Computed values

compound  symmetry  system  functional  result
Pb2RuCl8  C2/m  -  hybrid DFT (HSE06)  theoretical electronic band gap 1.81 eV
NiBaSb<sub>2</sub>  Cmcm, orthorhombic  -  r2SCAN+rVV10  theoretical electronic band gap 0.00 eV
Sc6P5Cl  C2/m  -  DFT (r2SCAN)  free-carrier plasma energy without interband screening 3.82 eV; minimum unscreened plasma energy over polarizations 3.76 eV; lowest plasmon frequency 18.07 eV; solar absorptance of an opaque sample 61 %; visible transmittance T<sub>vis</sub> at a film thickness of 10 nm 42 %; width of the photon-energy range with hyperbolic dispersion 0.00 eV
Cr<sub>3</sub>Se<sub>2</sub>S<sub>2</sub>  C2/m, monoclinic  -  DFT (r2SCAN)  Cr 3d orbital occupancy per atom 4.7; mean energy of the filled chromium 3d states measured from the Fermi level -2.90 eV; Se 4p orbital occupancy per atom 4.7; mean energy of the filled selenium 4p states measured from the Fermi level -3.99 eV; S 3p orbital occupancy per atom 4.7; mean energy of the filled sulfur 3p states measured from the Fermi level -4.20 eV
SnLa<sub>8</sub>As<sub>5</sub>  I-4, tetragonal  119Sn Mössbauer resonance  r2SCAN+rVV10  Sn Mössbauer isomer shift with respect to CaSnO<sub>3</sub> or SnO<sub>2</sub> 1.91 mm/s; Mössbauer quadrupole splitting of tin -0.02 mm/s; main component V<sub>zz</sub> of the EFG tensor at Sn 0.25 ×10²¹ V/m²; EFG asymmetry parameter η at the Sn site 0.00
SrGe2F11  Ima2  -  DFT (r2SCAN)  mean Bader atomic volume of strontium 17.1 Å³; mean Bader atomic volume of germanium 5.9 Å³; mean Bader atomic volume of fluorine 15.2 Å³
RhCoZrMg  F-43m, cubic  -  DFT (r2SCAN)  elastic constant C<sub>11</sub> 194 GPa; elastic constant C<sub>12</sub> 99.1 GPa; elastic constant C<sub>44</sub> 69.6 GPa
AuCaSb  P6<sub>3</sub>/mmc, hexagonal  -  DFT (r2SCAN)  elastic constant C<sub>11</sub> 143 GPa; elastic constant C<sub>12</sub> 78.9 GPa; elastic constant C<sub>13</sub> 21.7 GPa; elastic constant C<sub>33</sub> 66.1 GPa; elastic constant C<sub>44</sub> 19.4 GPa
Be<sub>17</sub>Ta<sub>2</sub>  R-3m, rhombohedral  -  DFT (r2SCAN)  Be–Be nearest-neighbor distance 2.10 Å; Ta–Be nearest-neighbor distance 2.58 Å
Ni<sub>2</sub>AgCl<sub>6</sub>  P-31m, trigonal  -  r2SCAN+U  saturation magnetic polarisation J<sub>s</sub> 0.19 T; spin polarization P at the Fermi energy 100 %
C<sub>14</sub>H<sub>14</sub>MoO<sub>6</sub>  P-1, triclinic  -  r2SCAN+rVV10  Mo 4d orbital occupancy per atom 4.9; band center ε_4d − E<sub>VBM</sub> of occupied Mo states -2.18 eV; H 1s orbital occupancy per atom 0.7; band center ε_1s − E<sub>VBM</sub> of occupied H states -6.22 eV; C 2p orbital occupancy per atom 2.6; band center ε_2p − E<sub>VBM</sub> of occupied C states -5.55 eV
InBiO<sub>3</sub>  R3c, rhombohedral  -  r2SCAN + SOC  valence-band spin splitting 6 meV; conduction-band spin splitting 280 meV; conduction-band spin-splitting coefficient α 0.97 eV Å